Computed values

PET-MAD-S 1.6 (machine-learned potential) predicts that ZrTiN2 (space group P4/mmm, #123) (uniaxial strain ∥ [001]: +3%) has a lowest optical phonon at the zone centre (negative if imaginary) of 163.8 cm⁻¹.

PBE predicts that Si2GeO6 (space group C222, #21) (at a pressure of 20 GPa) has a hole mass (harmonic mean over directions) of 1.506 m_e.

PBEsol predicts that Ba2YTaO6 (space group Fm-3m) has a lowest optical phonon at the zone centre (negative if imaginary) of -101.8 cm⁻¹, a mean electronic relative permittivity of 4.692, a long-wavelength refractive index (mean over directions) of 2.166 and a birefringence (extraordinary less ordinary index) of 0.000.

r2SCAN predicts that NaZn2 (space group P6/mmm, #191) (remark: doubtful) has a mean Fermi velocity of 9.154 10⁵ m/s.